polar orthorhombic (Pca21) ZrO2 with Te on 12.5% of the cation sites, stress-free, one quasi-random Zr28Te4O64 cell, uniform polarization reversal with oxygen crossing the cation planes, through Pbcm by HSE06 on r2SCAN+rVV10 geometries -> calculated electronic band gap (at the transition state) 4.33 eV
amorphous InGaZnO4 of low density (5.24 g/cm³), O atom (bonded to 1 In, 1 Ga and 2 Zn at 1.87 to 2.38 Å), defect-free, quenched sample 8 by HSE06 on r2SCAN geometries (remark: such values missed their lab check; a learned potential made the glass) -> electric quadrupole coupling constant C_Q of the O-17 nucleus -3.31 MHz